First-principles data

crystal & case & functional & remark & E$_{ads}$ for reactive adsorption from the gas phase (negative if exothermic) [eV] \\
\hline
SiCl$_4$ on bare alpha-Al$_2$O$_3$(0001) & coverage 0.73 per nm², reacted: split into SiCl3 (on Al and O) and Cl (on Al), 1 Si-Cl bond opened & RPBE-D3//r2SCAN+rVV10 & not checked against measurements; other products may be lower & -2.02 \\
SiCl$_4$ adsorbate on a bare β-Ga$_2$O$_3$(010) slab & coverage 0.73 per nm², reacted: split into SiCl2 (on O) and 2 × Cl (on Ga), 2 Si-Cl bonds opened & HSE06-D3//r2SCAN+rVV10 & not checked against measurements; the surface is metastable, as it has a lower form; other products may be lower & -5.42 \\
HF adsorbed on bare Si(100), with buckled dimers (p(2×2)) & coverage 0.85 per nm², reacted: split into F (on Si) and H (on Si), 1 F-H bond opened & r2SCAN+rVV10 & this method missed its lab check; other products may be lower & -3.12 \\
SiMe3F adsorbed on bare RuAl(110) & coverage 1.00 per nm², reacted: split into SiC2H6F (on Ru) and CH3 (on Ru), 1 Si-C bond opened & vdW-DF2 & the same calculation in r2SCAN+rVV10 missed its lab check; other products may be lower & 0.09 \\
atomic N adsorbed on α-quartz SiO2(0001) with 9.7 geminal silanols per nm² & coverage 0.70 per nm², reacted: NOH (with OH from the surface, on Si) & r2SCAN+rVV10 & this method missed its lab check; other products may be lower & -0.91 \\
SiH3(NMe2) adsorbed on Ge(100)-(2×1), with one OH and one H on each dimer, and every OH on the same side of the row & coverage 0.78 per nm², reacted: SiC2H10NO (with OH from the surface, on Ge) & r2SCAN+rVV10 & not checked against measurements; other products may be lower & -0.96 \\
SiCl$_4$ adsorption on fluorinated monoclinic HfO$_2$(001), bridging F coverage 7.6 nm⁻² & coverage 0.95 per nm², reacted: split into SiCl3 (on Hf and O) and Cl (on Hf), 1 Si-Cl bond opened & RPBE-D3//r2SCAN+rVV10 & not checked against measurements; one of several forms of this termination; the surface is metastable, as it has a lower form; other products may be lower & -1.02 \\
HCl on Ru(0001) bearing a (2×2) quarter layer of O at hcp sites & coverage 0.99 per nm², reacted: split into Cl (on Ru) and H (on Ru), 1 Cl-H bond opened & rev-vdW-DF2 & not checked against measurements; other products may be lower & -1.55 \\
H$_2$O adsorbed at the bare (10$\bar{1}$0) facet of AlN & coverage 1.08 per nm², reacted: split into OH (on Al) and H (on N), 1 O-H bond opened & r2SCAN+rVV10 & not checked against measurements & -3.17 \\
SiH$_4$ adsorbed at the bare (110) facet of RuO$_2$ & coverage 0.85 per nm², reacted: split into SiH2 (on O and Ru), H (on O) and H (on Ru), 2 Si-H bonds opened & r2SCAN+rVV10 & this method missed its lab check; the slab's magnetism is unchecked; the slab's magnetism is probably much exaggerated; other products may be lower & -3.51 \\
NF$_3$ on fluorinated wurtzite ZnO(10$\bar{1}$0), surface F density 11.9 × 10¹⁴ cm⁻² & coverage 0.75 per nm², reacted: split into NO (with O from the surface, unbound) and 3 × F (on Zn), 3 F-N bonds opened & HSE06-D3//r2SCAN+rVV10 & not checked against measurements; the surface is metastable, as it has a lower form; other products may be lower & -3.88 \\
ZrCp(NMe2)3 adsorbed on bare amorphous InGaZnO4 & coverage 0.86 per nm², reacted: split into ZrC9H17N2 (on O and Zn) and C2H6N (on Ga), 1 Zr-N bond opened & rev-vdW-DF2//r2SCAN+rVV10 & not checked against measurements; one small patch, and a learned potential made the glass; other products may be lower & -3.35 \\